Calculated properties

Ge(110), with one H on each top Ge atom, etch step (*Ge)(*GeH)GeF2 + HF(g) → (*GeH)GeF3 + *GeH (HF breaking the Ge-Ge back bond; once the site has reacted with 1 HF), 1.36 nm² cell by transition-state theory on HSE06-D3(BJ)//r2SCAN+rVV10 (remark: r2SCAN+rVV10 missed its lab check on barriers; a higher saddle may lie on the way) → common logarithm of the rate in s⁻¹ per empty site for crossing the barrier from the gas at 1 Torr and 25 °C -18.6, common logarithm of the rate in s⁻¹ per empty site for crossing the barrier from the gas at 1 Torr and 250 °C -9.4, common logarithm of the rate in s⁻¹ per empty site for crossing the barrier from the gas at 1 Torr and 600 °C -4.5, log10 of the forward rate constant (s⁻¹) at 25 °C, starting from the adsorbed reactant -14.6, log10 of the forward rate constant (s⁻¹) at 250 °C, starting from the adsorbed reactant -3.2, log10 of the forward rate constant (s⁻¹) at 600 °C, starting from the adsorbed reactant 2.8
hydroxylated α-quartz SiO₂(101̄0) with 7.6 vicinal silanols nm⁻², etch step (*O)Si(OH)3 + H2O(g) → *OH + Si(OH)4(g) (H2O breaking the last Si-O back bond; once the site has reacted with 2 H2O), 1.31 nm² slab model by transition-state theory on HSE06-D3(BJ)//r2SCAN+rVV10 (remark: r2SCAN+rVV10 missed its lab check on barriers; the products lie above the transition state) → common logarithm of the rate in s⁻¹ per empty site for crossing the barrier from the gas at 1 Torr and 250 °C -5.2, common logarithm of the rate in s⁻¹ per empty site for crossing the barrier from the gas at 1 Torr and 600 °C -2.2, log10 of the forward rate constant (s⁻¹) at 25 °C, starting from the adsorbed reactant -11.1, log10 of the forward rate constant (s⁻¹) at 250 °C, starting from the adsorbed reactant -0.6, log10 of the forward rate constant (s⁻¹) at 600 °C, starting from the adsorbed reactant 5.0